formula  space group  system  theory  remark  result
Mg2PbSe2Te  Immm  -  DFT (PBEsol)  -  directional harmonic mean hole mass ⟨1/mh*⟩⁻¹ 0.135 m_0
Bi2LaO4Cl  P4/mmm  -0.5% equibiaxial strain in (001)  DFT (r2SCAN)  -  directional harmonic mean hole mass ⟨1/mh*⟩⁻¹ 1.018 m_0; median energy of optical excitations 6.741 eV; strain energy Es 0.737 meV/atom; average in-plane stress (tensile positive) -1.102 GPa
Ga2Te5  I4/m  +2% strain applied along the [100] axis  DFT (PBEsol)  doubtful  directional harmonic mean hole mass ⟨1/mh*⟩⁻¹ 0.401 m_0
Li3NaO4  P1  ordered P1 structure  DFT (PBEsol)  doubtful  directional harmonic mean hole mass ⟨1/mh*⟩⁻¹ 2.920 m_0
Zn3Be2Se3Te2  R3m  at 1 GPa  DFT (PBEsol)  -  directional harmonic mean hole mass ⟨1/mh*⟩⁻¹ 0.292 m_0
Sr2LuO3F  P4/nmm  -  mBJ  -  directional harmonic mean hole mass ⟨1/mh*⟩⁻¹ 2.263 m_0
ScLaY2S6  C2/m  -  DFT (r2SCAN)  -  directional harmonic mean hole mass ⟨1/mh*⟩⁻¹ 0.522 m_0
Ga4Cu2S6IBr  P1  -  DFT (PBEsol)  doubtful  directional harmonic mean hole mass ⟨1/mh*⟩⁻¹ 0.979 m_0
Zn6HgTe7  R3m  -  DFT (PBEsol)  -  directional harmonic mean hole mass ⟨1/mh*⟩⁻¹ 0.197 m_0
MnHgNa2Cl6  R3  -  DFT (LDA)  doubtful  directional harmonic mean hole mass ⟨1/mh*⟩⁻¹ 1.218 m_0
MgMoN2  P63/mmc  -  optB88-vdW  -  directional harmonic mean hole mass ⟨1/mh*⟩⁻¹ 0.436 m_0
Mn2PbSTe2  Imm2  -  DFT (r2SCAN)  not the ground state  directional harmonic mean hole mass ⟨1/mh*⟩⁻¹ 0.543 m_0; maximum spin magnetic moment on a single atom 4.439 Bohr magnetons
CaB2Se4  I4/m  -  MN15-L  -  directional harmonic mean hole mass ⟨1/mh*⟩⁻¹ 0.817 m_0
TiZrHf2O8  P-42m  -  LAK  doubtful  directional harmonic mean hole mass ⟨1/mh*⟩⁻¹ 2.417 m_0
orthorhombic perovskite NbKO3  -  at 10 GPa  DFT (PBEsol)  doubtful  directional harmonic mean hole mass ⟨1/mh*⟩⁻¹ 1.399 m_0
ilmenite-type ZnGeO3  -  [0001]–[1-100] shear strain: +1.5%  hybrid DFT (HSE06)  doubtful  directional harmonic mean hole mass ⟨1/mh*⟩⁻¹ 2.185 m_0
gamma-Ge3N4  Fd-3m  -0.8% biaxial strain in the (110) plane  DFT (PBEsol)  doubtful  directional harmonic mean hole mass ⟨1/mh*⟩⁻¹ 0.912 m_0
AlGaN2  Cm  +1.5% biaxial (100) strain at constant perpendicular cell length  DFT (r2SCAN)  -  directional harmonic mean hole mass ⟨1/mh*⟩⁻¹ 0.561 m_0; strain energy Es 7.465 meV/atom; average in-plane stress (tensile positive) 7.342 GPa
CTe2  Pbcn  -1.2% equibiaxial strain in (001)  rVV10  -  directional harmonic mean hole mass ⟨1/mh*⟩⁻¹ 0.263 m_0; strain energy Es 0.563 meV/atom; average in-plane stress (tensile positive) -0.225 GPa
Nb2SbO7F  Cmmm  -  DFT (LDA)  -  directional harmonic mean hole mass ⟨1/mh*⟩⁻¹ 2.263 m_0
C2H12F6N6Ti  C2/m  +2.4% biaxial (001) strain at constant perpendicular cell length  rVV10  doubtful  directional harmonic mean hole mass ⟨1/mh*⟩⁻¹ 2.393 m_0
WY6O12  R-3  -1% strain applied along the [0001] axis  DFT (r2SCAN)  doubtful  directional harmonic mean hole mass ⟨1/mh*⟩⁻¹ 2.186 m_0
C9H3BCl4F2N2  P-1  at 1.5 GPa  HSE06+D3(BJ)  doubtful  directional harmonic mean hole mass ⟨1/mh*⟩⁻¹ 3.076 m_0
C6H14O5  C2  at 4.5 GPa  r²SCAN+rVV10  -  directional harmonic mean hole mass ⟨1/mh*⟩⁻¹ 1.861 m_0